Simulation summary

At the r2SCAN meta-GGA level, Pt8Cu2In (space group C2/m) shows a R at λ = 450 nm of 63 %, a R at λ = 550 nm of 68 %, a R at λ = 633 nm of 70 % and a R at λ = 650 nm of 70 %.

At the r2SCAN+rVV10 level, InMgRbBr6 (space group #163) shows a calculated lowest direct bandgap of 3.46 eV.

According to r2SCAN meta-GGA, SnTiCa2Si2O10 (space group #2) has a mean Bader atomic volume of calcium of 12.0 Å^3, a mean Bader atomic volume of titanium of 6.8 Å^3, a mean Bader atomic volume of tin of 9.4 Å^3, a mean Bader atomic volume of silicon of 2.8 Å^3 and a mean Bader atomic volume of oxygen of 14.4 Å^3.

At the r2SCAN meta-GGA level, Pd2ZnAl8 (space group C2/m) shows a volume-normalised absorption cross-section of a small spherical particle in water over 400–700 nm of 7.5 μm²/μm³ and a volume-normalised absorption cross-section of a small spherical particle in water over 700–1350 nm of 3.0 μm²/μm³.

At the r2SCAN meta-GGA level, Sn2ScY3C (space group #71) shows a volume per atom of 25 Å³/atom.

At the r2SCAN meta-GGA level, FeRh2Sb (space group #139) shows a R at λ = 450 nm of 53 %, a R at λ = 550 nm of 54 %, a R at λ = 633 nm of 51 % and a R at λ = 650 nm of 51 %.

At the r2SCAN meta-GGA level, IrRuNiV (space group #47) (remark: metallic, and in good metals electrons carry most of the heat) shows a bulk/shear modulus ratio of 1.82, a compressional wave velocity of 6.25 km/s, a speed of sound (transverse waves) of 3.52 km/s, an average sound velocity of 3.91 km/s, a Debye characteristic temperature of 499 K and a κph,min of 1.4 W m⁻¹ K⁻¹.

According to r2SCAN+rVV10, N2H8ReI6 (space group #128) has a H quadrupolar coupling magnitude of 0.210 MHz, a highest H NQR frequency of 0.158 MHz, a principal EFG component Vzz at the Re site of 3.68 ×10²¹ V/m², an EFG asymmetry parameter η at the Re site of 0.00, a Re quadrupolar coupling magnitude of 173 MHz and a highest Re NQR frequency of 51.8 MHz.